DFT results

Zr₅GeSb₃ in #193, r2SCAN structure
functional: DFT-HSE06
product ρλ of resistivity and mean free path (constant mean free path, along a): 32.4 ×10⁻¹⁶ Ω m²
product ρλ of resistivity and mean free path (constant mean free path, along c): 17.6 ×10⁻¹⁶ Ω m²
product ρλ of resistivity and mean free path (constant mean free path, from the conductivity's mean over directions): 25.3 ×10⁻¹⁶ Ω m²

CH₃CH₂CH₂CH₃ on CsCl-structured RuSi(110), mixed Ru/Si termination
functional: rev-vdW-DF2
remark: this method missed its lab check on binding energies
harmonic free energy of adsorption at 10 Pa (200 °C): 0.67 eV
harmonic free energy of adsorption at 10 Pa (300 °C): 0.91 eV
harmonic free energy of adsorption at 10 Pa (400 °C): 1.14 eV

a 4-layer stack of MoS2 in AbA BcB CaC AcA stacking, sites lettered from the bottom, anions in capitals
functional: DFT (LDA)
remark: not checked against measurements
valence band maximum relative to the vacuum above: -5.486 eV
conduction band minimum relative to the vacuum above: -4.642 eV

gaseous AgCl(CNMe), name: chloro(methyl isocyanide)silver
functional: ωB97M-V//ωB97X-D3(BJ)
change in the cation's energy on relaxing from the neutral's geometry: -0.06 eV

amorphous Al2O3 with 7.2 OH per nm², inhibitor layer of (dimethylamino)trimethylsilane (bound by SiMe3(NMe2) + H* → SiC3H9* + C2H7N), 1.11 nm² cell
functional: ωB97M-V//r2SCAN+rVV10
remark: r2SCAN+rVV10 missed its lab check on layers' densities and losses; one patch of a glass that a learned potential made; the slab has a lower form
saturation coverage (until sites run out or further molecules gain over 0.5 eV less than the first): 2.7 molecules per nm²

TaF₅/Ir(111), clean surface, coverage 0.98 per nm², intact
functional: r2SCAN+rVV10
deformation energy of the surface: 0.09 eV
deformation energy of the adsorbate: 1.78 eV
interaction energy of the deformed adsorbate and surface: -2.83 eV
nonlocal dispersion term of the adsorption energy: -0.52 eV
zero-point energy change on adsorption: 0.00 eV
highest harmonic wavenumber of the adsorbate: 689 cm-1

amorphous-phase InGaZnO₄, Zn atom (bonded to 4 O and 1 H; to 4 O without the defect; 1.84 Å from the defect) at an O vacancy holding one H (charge -1; as H on metal; the missing O was bonded to 1 Ga and 3 Zn; nearest metals Zn at 1.8 Å, Zn at 1.9 Å, Zn at 2.0 Å, Ga at 3.0 Å and In at 3.3 Å)
functional: LAK on r2SCAN geometries
remark: such values missed their lab check; a learned potential made the glass; it may ionize in a larger cell; metals trap two of the electrons, and in HSE06 such forms are almost never as stable as charge +1
quadrupole coupling C_Q of ⁶⁷Zn: 21.9 MHz

freestanding (100)-oriented brookite (Pbca) TiO₂ film 6 cation layers thick, indexed on a 9.2 × 5.4 × 5.1 Å cell, with 1 HCl taken up on each face per 28 Å² cell
functional: r2SCAN+rVV10
remark: not checked against measurements
mean cation Bader charge in cation layer 1 (counted from the surface, mean of both faces): 2.28 e
mean cation Bader charge in cation layer 2 (counted from the surface, mean of both faces): 2.35 e
mean cation Bader charge in cation layer 3 (counted from the surface, mean of both faces): 2.35 e

Cl-passivated Ge(001)-(2×1), reaction C (second layer) + Ge (top layer) → C (top layer) + Ge (second layer) (direct exchange between the top two layers; the two bonded atoms swap places directly, with no adatom or vacancy to help), 2.56 nm² cell
functional: r2SCAN+rVV10
remark: not checked against measurements
activation barrier: 2.57 eV
reverse barrier: 1.95 eV

CHCNCH* on Ru(101̄1)
functional: r2SCAN+rVV10//rev-vdW-DF2
remark: the same calculation in rev-vdW-DF2 missed its lab check
formation energy (against CH4(g), NH3(g) and H2(g)): 3.80 eV

gas-phase reaction CuCp(py) → CuCp + pyridine, py: pyridine
functional: PBE0-D3(BJ)
Cu-N distance to the leaving ligand in the reactant: 1.887 Å
total Wiberg-Mayer bond order to the leaving ligand: 0.40
relaxed force constant of the bond that breaks: 179 N/m
Bader charge on the leaving ligand in the reactant: 0.06 e
electronic dissociation energy to unrelaxed fragments: 170 kJ/mol

pristine monoclinic HfO₂(001), Cl atom (in ClMoO2; bonded to Mo, and to Hf of the surface) of reacted MoO2Cl2 (split into ClMoO2 (on Hf and O) and Cl (on Hf)), coverage 0.95 per nm²
functional: r2SCAN ΔSCF on r2SCAN+rVV10 geometries
remark: not checked against measurements; the surface is metastable, as it has a lower form; other products may be lower
core-level Cl 2p3/2 binding-energy shift (relative to Cl bonded to Mo in gaseous MoO2Cl2): -2.67 eV
initial-state part of the Cl 2p3/2 shift (relative to Cl bonded to Mo in gaseous MoO2Cl2): -1.39 eV
final-state (screening) part of the Cl 2p3/2 shift (relative to Cl bonded to Mo in gaseous MoO2Cl2): -1.28 eV

isolated neutral Al–Cd atom pair, lowest electronic state found, head-on collision, by centre-of-mass energy
functional: scalar-relativistic LDA
remark: not checked against measurements
distance of closest approach (at 1 eV): 2.024 Å
distance of closest approach (at 3 eV): 1.840 Å
distance of closest approach (at 10 eV): 1.562 Å
distance of closest approach (at 30 eV): 1.285 Å
distance of closest approach (at 100 eV): 1.007 Å
distance of closest approach (at 300 eV): 0.772 Å

AlN(10-10), with one NH2 on each top Al and one H on each top N, after replacing 1.1 NH2 per nm² by F, 0.93 nm² cell
functional: r2SCAN+rVV10
remark: from a provisional projection
mean F-Al ICOHP (added F bonded to 1 Al): -7.31 eV
mean F-Al bond order ICOBI (added F bonded to 1 Al): 0.57

nickel silicide Ni₃Si in #221, B trapped at a vacancy of Si, B next to 12 Ni
functional: PBEsol on rescaled r2SCAN geometries
remark: not checked against measurements
binding energy of interstitial B to the vacancy (positive if they attract, without zero-point energy): 2.31 eV
binding energy of interstitial B to the vacancy (positive if they attract, with zero-point energy from r2SCAN): 2.42 eV

substitutional Zr at a site 2.2 Å below the Rh(111) surface
functional: BEEF-vdW on rescaled rev-vdW-DF2 geometries
remark: the same calculation in rev-vdW-DF2 missed its lab check on pure metals
substitution energy (Zr taken from solid Zr, Rh returned to solid Rh): -2.74 eV
segregation energy (from the like site 4.3 Å deep, negative if this site is favored): -0.55 eV